First-principles data

r2SCAN+rVV10 gives CuZn3AlS5 (space group P1) a V/N of 19 Å3/atom.